- H3OBr, neutral oxygen monovacancy in a sheet, 35-atom cell, from the pure elements: HSE06 hybrid DFT E_form 4.77 eV
- Nb5WCN5 (Cm), neutral niobium monovacancy (site 1 of 5), 36-atom cell, from the pure elements: DFT (PBEsol) E_form 2.87 eV
- ordered Ba0.5Sr0.5Te (R-3m), neutral tellurium monovacancy, 28-atom cell, from the pure elements: WC (remark: doubtful: it includes the strain energy of another functional's geometry) E_form 5.10 eV
- W2S2SeTe (P3m1), neutral S vacancy (site 2 of 4), 36-atom cell, from the pure elements: DFT-LDA (remark: doubtful: it includes the strain energy of another functional's geometry) E_form 4.16 eV
- Lu4Se3S (Pm-3m), neutral S-on-Se antisite, 32-atom cell, from the pure elements: DFT (PBEsol) E_form -0.78 eV
- ordered In0.5Al0.5P0.25Sb0.75 (Pm), neutral indium monovacancy (next to 1 P and 3 Sb), 32-atom cell, from the pure elements: MS1 (remark: doubtful: it includes the strain energy of another functional's geometry) E_form 1.54 eV
- Mg3HfNi8 (Cm), neutral Ni vacancy (site 2 of 4), 36-atom cell, from the pure elements: r2SCAN meta-GGA E_form 1.58 eV
- Ti2RuAl3 (P63/mmc), neutral titanium monovacancy, 36-atom cell, from the pure elements: HSE06 hybrid DFT (remark: doubtful: it includes the strain energy of another functional's geometry) E_form 2.45 eV